We ran transition-state theory on rev-vdW-DF2//r2SCAN+rVV10 on the reaction C-H* + RuO4 → C-(RuO4·H)* at a full inhibitor layer of (dimethylamino)dimethyl(octyl)silane (bound by SiMe2(nOct)(NMe2) + H* → SiC10H23* + C2H7N; 0.7 per nm²) on methylated amorphous SiO2 (a model of SiOCH), with 2.8 Si-CH3 and 1.4 OH per nm² (1.45 nm² cell, gas at 10 Pa) (remark: not checked against measurements; an unconfirmed saddle; one patch of a glass that a learned potential made; the product can fall back, so it assumes a further step that takes 1 s; the slab may have a lower form; with estimated vibrations) and found that its log10(net TOF / s⁻¹) at 150 °C, without competing reactions is -9.1, its log10(net TOF / s⁻¹) at 250 °C, without competing reactions is -7.9 and its log10(net TOF / s⁻¹) at 350 °C, without competing reactions is -8.6.

When the reaction N-H* + WOCl4 → N-WOCl3* + HCl on non-crystalline Si₃N₄ with 4.3 surface NH₂ and 4.3 surface NH per square nanometer (10 Pa gas pressure, 1.16 nm² cell) is calculated with transition-state theory on r2SCAN+rVV10 (remark: this method missed its lab check on sticking probabilities; includes a surface proton's move; its edge-sharing tetrahedra may be unusually reactive; one patch of a glass that a learned potential made; the saddle may be that of another motion; the slab has a lower form), the log10(net TOF / s⁻¹) at 150 °C, without competing reactions is -0.4, the log10(net TOF / s⁻¹) at 250 °C, without competing reactions is 2.7, the log10(net TOF / s⁻¹) at 350 °C, without competing reactions is 4.0 and the log10(net TOF / s⁻¹) at 450 °C, without competing reactions is 4.0.